DFT results

| formula | space group | system | functional | remark | result | experiment |
|---|---|---|---|---|---|---|
| LiBiGe₂O₆ | P4/mmm, No. 123 | - | PET-OMat-S (machine-learned potential) | - | volume per atom 10.9 Å^3/atom | - |
| ZrW₂TaSi₈ | C222, No. 21 | - | PET-OMat-S (machine-learned potential) | - | volume per atom 14.6 Å^3/atom | - |
| Sn₂PbSi | Pmm2, No. 25 | constrained to the Sn₂GeSi lattice | PBE | - | mean nearest-neighbour (NN) spacing 2.605 Å; mean distance d_avg of the 4 nearest atoms from the Pb site 2.679 Å | - |
| Li₄MoCrO₈ | Amm2, No. 38 | -1.6% uniaxial strain parallel to [010] | MACE-MPA-0 (machine-learned potential) | - | volume per atom 11.8 Å^3/atom | - |
| H2PbO2 | Cm | - | PBEsol | - | mean distance d_avg of the 6 nearest atoms from the Pb site 2.552 Å | - |
| c-boron nitride | - | - | r2SCAN+rVV10 | - | mass density 3.502 g/cc; mean nearest-neighbour (NN) spacing 1.563 Å; a-axis lattice constant 3.611 Å; shortest interatomic distance involving B 1.563 Å | density = 3.48 g/cm³ (cubic, zincblende, theoretical density), a = 3.615 Å (zinc blende, high-pressure form) |
| MoReSe₄ | P6̄m2, No. 187 | - | r²SCAN | doubtful: it includes the strain energy of another functional's geometry | enthalpy of formation -0.41 eV per atom | - |
| MgCdZnSe₃ | P3m1, No. 156 | - | SevenNet-l3i5 (machine-learned potential) | without LO-TO splitting | ω_max(Γ) 277 cm⁻¹ | - |